When a vacant O site paired with a F atom occupying an O lattice site (VO–FO) in cubic In₂O₃ (charge +1, atom: O with 4 In at 2.13 to 2.27 Å, 2.7 Å from the defect) is calculated with r2SCAN, the Bader charge of O (ground state) is -1.26 e and the change in the Bader charge of O (from the perfect crystal) is 0.03 e. We ran r2SCAN on interstitial F at the Σ3 (111)[1-10] symmetric tilt grain boundary in CsCl-type NiAl (one solute atom per 0.57 nm²) (remark: not checked against measurements) and found that its segregation energy from an interstitial site in bulk NiAl (negative if bound) (most stable site) is -1.43 eV. We ran transition-state theory on optB88-vdW//r²SCAN+rVV10 on the reaction O-H* + MoCl5 → O-MoCl4* + HCl at a full inhibitor layer of (dimethylamino)trimethylsilane (bound by SiMe3(NMe2) + H* → SiC3H9* + C2H7N; 0.7 per nm²) on amorphous SiO₂ with a methylated surface, used as a model of SiOCH, having 2.8 Si-CH₃ and 1.4 OH per square nanometer (A = 1.45 nm², P = 10 Pa) (remark: not checked against measurements; one patch of a glass that a learned potential made; the slab may have a lower form; with estimated vibrations) and found that its log10 of the rate constant of the reaction from the adsorbed state in s⁻¹ (400 °C) is -3.5. We ran r2SCAN on O-vacancy defect in a-In-Ga-Zn-O of metal composition In:Ga:Zn = 1:1:2 (atomic) (sample #7, 162 atoms) (remark: a learned potential made the glass; not checked against measurements; the RPA puts such levels lower in energy) and found that its transition level below conduction band (+2/0, between each charge's most stable site) is -0.26 eV. When the gas-phase reaction WCl5(thf) → WCl5 + THF (thf: tetrahydrofuran) is calculated with a collision-limit estimate on PBE0-D3(BJ) (remark: not checked against measurements; spin-orbit coupling is treated only roughly), the log10 of an upper bound on the high-pressure rate constant in s⁻¹ (200 °C) is 8.7, the log10 of an upper bound on the high-pressure rate constant in s⁻¹ (300 °C) is 10.5 and the log10 of an upper bound on the high-pressure rate constant in s⁻¹ (400 °C) is 11.7. When one He atom in amorphous Nb2O5 (at one cell's bottleneck, in a ring of 6 Nb and 6 O atoms, centred 1.95 Å from the nearest atom of the undisturbed glass, closest contact He to O 2.25 Å) is calculated with rev-vdW-DF2 on r²SCAN+rVV10 geometries (remark: not checked against measurements; a learned potential made the glass), the barrier to permeation (highest point of the easiest path through the glass, relative to the free gas) is 0.59 eV and the barrier to diffusion (highest point of the easiest path through the glass, relative to the lowest site) is 0.64 eV. We ran r²SCAN-D4//ωB97X-D3(BJ) on the gas-phase dissociative ionization e⁻ + Ga(NEt2)2 → Ga(NEt2)⁺ + NEt2 + 2 e⁻ (remark: not checked against measurements) and found that its thermochemical threshold energy at 0 K is 8.17 eV. We ran r2SCAN on an O atom (bonded to 4 Zn; 2.97 Å from the defect) at an O vacancy holding one H (charge -1; as H on metal; the missing O was bonded to 4 Zn; nearest metals Zn at 1.8 Å, Zn at 1.9 Å, Zn at 2.4 Å, Zn at 2.6 Å and Zn at 3.2 Å) in indium zinc oxide (amorphous, 1 In per 5 Zn) (remark: not checked against measurements; a learned potential made the glass; it may ionize in a larger cell; metals trap two of the electrons, and in HSE06 such forms are almost never as stable as charge +1; without the cell's charged background, about 0.2 eV higher per unit of positive charge; with the core hole its sign may differ) and found that its initial-state O 1s binding-energy shift (relative to its element's mean in the defect-free film) is 0.03 eV and its initial-state O 1s binding-energy shift (relative to the same atom without the defect) is 0.02 eV. We ran LAK on r²SCAN geometries on an O atom (bonded to 1 In and 2 Ga; 3.33 Å from the defect) at an O vacancy (charge 0; the missing O was bonded to 1 In and 2 Ga; nearest metals Ga at 1.6 Å, Ga at 1.7 Å, In at 2.0 Å, Ga at 3.0 Å and Ga at 3.3 Å) in amorphous In-Ga-Zn oxide (In:Ga:Zn = 1:4:1) (remark: such values missed their lab check; a learned potential made the glass) and found that its quadrupole coupling C_Q of ¹⁷O is 4.62 MHz. We ran r²SCAN with semicore states on an O atom (bonded to 2 Ga and 1 Zn at 1.82 to 2.00 Å) in amorphous InGaZnO_x (In/Ga/Zn molar ratio 3/1/2) (quenched structure 2, no defects) (remark: such values missed their lab check; a learned potential made the glass) and found that its quadrupole coupling C_Q of ¹⁷O is 5.51 MHz. When MoI₄* on Si-terminated Mo₅Si₃(110) is calculated with rev-vdW-DF2 (remark: this method missed its lab check on binding energies; some starts fell apart, so it may be short-lived), the harmonic free energy of adsorption at 10 Pa (200 °C) is -2.19 eV, the harmonic free energy of adsorption at 10 Pa (300 °C) is -1.89 eV and the harmonic free energy of adsorption at 10 Pa (400 °C) is -1.59 eV. We ran rev-vdW-DF2 on the band of the antisymmetric deformation of CH3 bonded to Si (6 modes per cell) at the reacting site after the step Si-H* + SiMe3(NMe2) → Si-SiMe3* + HNMe2 on 4H-SiC(0001) with 1 ML of H atop the surface Si atoms (A_cell = 1.0 nm²) (remark: not checked against measurements; the product may have lower forms) and found that its infrared intensity (per cell, field normal to the surface) is 4.0 km/mol. When non-polar orthorhombic (Pbcn) HfO2 with Zr on 50% of the cation sites, with the dopants filling adjacent cation planes in turn, normal to the polar phase's a axis (relaxed lattice, Hf₁₆Zr₁₆O₆₄ simulation cell) is calculated with LDA (remark: not checked against measurements), the energy relative to the polar Pca21 phase is 144.5 meV per formula unit. When hydrogen-occupied oxygen vacancy (one H) in a-In-Ga-Zn-O, metal atomic ratio In:Ga:Zn = 10:1:1 (q = +1, H–In = 1.84 and 1.99 Å, nearest O at 2.79 Å from H) is calculated with r2SCAN (remark: a learned potential made the glass; this method's wavenumbers just missed their lab check), the highest harmonic wavenumber of H is 1484 cm-1 and the Bader charge of H is -0.45 e. When the reaction MoO2Cl2 → MoO2Cl* + Cl* at a full inhibitor layer of 3-hexyne (bound by hexyne → C6H9* + ½ H2; 2.7 per nm²), less one molecule per cell, on pristine Cu(111) (A = 1.48 nm², P = 10 Pa) is calculated with transition-state theory on rev-vdW-DF2//r²SCAN+rVV10 (remark: not checked against measurements; from a constrained structure, not a true saddle; the inhibitors move aside, over an unknown barrier; with estimated vibrations), the log10 of the reverse rate constant in s⁻¹ (400 °C) is 10.9 and the log10 of the forward rate per site in s⁻¹, ignoring the reverse reaction (400 °C) is 4.2. We ran optB88-vdW//rev-vdW-DF2 on AlClF₂* → AlClF* + F* on Al/Ir-terminated IrAl(110) (remark: this method puts whole depositions too far uphill) and found that its reaction energy (each species adsorbed separately) is 0.66 eV. We ran HISS on Si on N's site in wurtzite AlN (space group P63mc) (net spin 0 μB at charge +5 and 1 μB at charge +4, in a metastable form at charge +4) (remark: the same atoms are lower as another defect; it has rearranged away from the named sites; one charge is never the lowest (negative U); an unsure charge correction; such values missed their lab check) and found that its relaxation energy (charge +5, from the geometry of charge +4) is 2.31 eV and its relaxation energy (charge +4, from the geometry of charge +5) is 1.60 eV. When W (space group Im-3m) (uniaxial deformation normal to the (100) planes, Poisson effect suppressed) is calculated with PBEsol, the true tensile stress (at 1.2% tensile strain) is 6.36 GPa, the true tensile stress (at 3% tensile strain) is 14.9 GPa, the true tensile stress (at 6% tensile strain) is 26.7 GPa, the true tensile stress (at 9% tensile strain) is 35.9 GPa, the true tensile stress (at 12% tensile strain) is 42.5 GPa and the true tensile stress (at 15% tensile strain) is 46.8 GPa. We ran r²SCAN+rVV10 on a C atom (bonded to 3 H and In; one of 2 alike) of gaseous chlorodimethylindium (InMe2Cl) (isolated molecule) and found that its bond length C-H is 1.09 Å and its bond length C-In is 2.14 Å. We ran r2SCAN on Al on Ti's site in TiTaN2 (space group I41/amd) (an ordered alloy) (remark: not checked against measurements) and found that its solution energy (against bulk Al and bulk Ti) is 1.42 eV. When a ligand-exchange intermediate for RhF₆(g) + Al(CH₃)₃(g) → Rh(CH₃)F₅(g) + Al(CH₃)₂F(g) (quartet, whose only reacting bonds are the old Rh-F and the new Al-F) is calculated with ωB97X-D3(BJ), the entropy at 298 K and 1 bar relative to the separated reactants is -138.9 J/(mol K), the F-Al distance (additional bond between the two reactants) is 1.92 Å, the F-Al Mayer bond order (additional bond between the two reactants) is 0.43, the total Hirshfeld charge on the first reactant's atoms is -0.21 e and the net spin population on the first reactant's atoms is 2.01. We ran PBE0-D3(BJ)/SMD//B3LYP-D4 on the H₂SO₄-induced splitting of the Si–N bond in a water-solvated silicon nitride cluster (SiF₃-N(SiH₃)₂) (associative reaction path, 1 M etchant as a preformed complex, 3 added explicit waters) (remark: this method missed its lab check) and found that its Gibbs energy of the fourth intermediate relative to the separated reactants (adduct, 25 °C) is 31.6 kJ/mol, its Gibbs energy of the fifth transition state relative to the separated reactants (Si-N breaks, 25 °C) is 43.6 kJ/mol and its Gibbs energy of the product complex relative to the separated reactants (25 °C) is -1.6 kJ/mol. When a surface Ti atom (bonded to 8 Si, and to F of the adsorbate; 0.1 Å above the adsorbate-free surface's top heavy atom) beside intact adsorbed MoF6 on TiSi₂(001) (Strukturbericht C54, clean surface) (surface coverage 0.64 nm⁻²) is calculated with r²SCAN ΔSCF on r²SCAN+rVV10 geometries (remark: its lab check passed, but had no case like this; the thin slab distorts; the surface is metastable, as it has a lower form; partly dissociated, with a bond stretched by over 18%; at best metastable, as a reacted form is lower; a bond of the surface opens), the core-level Ti 2p3/2 binding-energy shift (relative to the substrate's own line) is 0.85 eV, the initial-state part of the Ti 2p3/2 shift (relative to the substrate's own line) is 1.28 eV and the final-state (screening) part of the Ti 2p3/2 shift (relative to the substrate's own line) is -0.43 eV. We ran r²SCAN ΔSCF on an In atom (with a share of the trapped electrons; neighbours O at 2.08, 2.17, 2.34 and 2.34 Å; nearest metal In at 2.73 Å; 3.35 Å from the defect) at an O vacancy holding one H (charge -1; as H on metal; the missing O was bonded to 1 Ga and 3 Zn; nearest metals Zn at 1.7 Å, Zn at 1.8 Å, Zn at 2.3 Å, Ga at 2.8 Å and In at 3.5 Å) in amorphous InGaZnO_x (In/Ga/Zn molar ratio 1/2/1) (remark: not checked against measurements; a learned potential made the glass; metals trap two of the electrons, and in HSE06 such forms are almost never as stable as charge +1; without the cell's charged background, about 0.2 eV higher per unit of positive charge) and found that its core-level In 3d binding-energy shift (relative to its element's mean in the defect-free film) is -0.49 eV. We ran HSE06 on the (-101) TB in monoclinic HfO₂ (remark: from thin grains and few k-points, so it can be tenths of an eV off) and found that its calculated band gap is 5.65 eV, its highest occupied level relative to the bulk valence band maximum is 0.06 eV and its lowest empty level relative to the bulk conduction band minimum is 0.03 eV. When a rearranged form of hydroxylated hexagonal La2O3(0001), with OH, after adsorbing 6.7 HCl per nm² (1.20 nm² cell) is calculated with r²SCAN+rVV10 (remark: a rebuilt layer, which a real surface needn't reach), the mean Bader charge (added Cl bonded to 3 La) is -0.76 e and the mean Cl-La bond length (added Cl bonded to 3 La) is 3.036 Å. When P substituting for one Ni atom at a depth of 5.0 Å in Ni/Si-terminated NiSi(010) (crystal axes b, a, c in order of increasing length) is calculated with RPBE on rescaled rev-vdW-DF2 geometries (remark: the same calculation in rev-vdW-DF2 missed its lab check on pure metals), the substitution energy (P taken from gaseous PH3 minus 3/2 H2, Ni returned to ferromagnetic solid Ni) is 2.99 eV. When gaseous ZrOCl2 (name: dichlorooxozirconium) is calculated with ωB97M-V without VV10//ωB97X-D3(BJ), the dipole moment is 2.06 D. We ran PBEsol on α-PbO2-type TiO2 with 2 Ce for Ti in 8 formula units (one quasi-random cell, stress-free) (remark: the same calculation in r2SCAN+rVV10 missed its lab check; the rutile cell is partly reconstructed; the α-PbO2-type cell is partly reconstructed; these methods wrongly put other TiO2 phases below rutile; the α-PbO2-type cell's phonons weren't tested) and found that its energy relative to the rutile phase is -101.7 meV per formula unit. We ran B2GP-PLYP-D3(BJ)//ωB97X-D3(BJ) on dissociative electron attachment to gas-phase CrBr producing Cr⁻ and Br (remark: not checked against measurements; includes a large, rough spin-orbit shift) and found that its thermochemical threshold energy at 0 K is 2.86 eV. When TiCl4 adsorbed on a full inhibitor layer of bis(dimethylamino)dimethylsilane (bound by SiMe2(NMe2)2 → SiC6H17N2* + ½ H2; 1.9 per nm²) on pristine Ru(0001) (slab cell with a surface area of 1.57 nm²) is calculated with transition-state theory on r²SCAN+rVV10 (remark: not checked against measurements; it binds more strongly between the inhibitors; the adsorbed precursor is ionized, so this holds only at about one per cell; with estimated vibrations), the Arrhenius activation energy of molecular desorption (250 °C) is 0.89 eV, the log10 of the prefactor of molecular desorption in s⁻¹ (250 °C) is 16.2, the log10 of the rate constant of molecular desorption in s⁻¹ (150 °C) is 5.5, the log10 of the rate constant of molecular desorption in s⁻¹ (250 °C) is 7.6 and the log10 of the rate constant of molecular desorption in s⁻¹ (350 °C) is 9.0. We ran HSE06 on r²SCAN geometries on a Ga atom (with a share of the trapped electrons; neighbours O at 1.86, 1.93 and 1.95 Å; nearest metal In at 2.69 Å; 2.95 Å from the defect) at interstitial H (charge -1; as a hydroxyl; nearest metals In at 2.4 Å, In at 2.5 Å, In at 2.9 Å, Ga at 2.9 Å and Ga at 3.3 Å) in amorphous InGaZnO_x (In/Ga/Zn molar ratio 3/1/1) (remark: such values missed their lab check; a learned potential made the glass; metals trap two of the electrons, and in HSE06 such forms are almost never as stable as charge +1) and found that its quadrupole coupling C_Q of ⁷¹Ga is -12.9 MHz and its field-gradient asymmetry η is 0.30.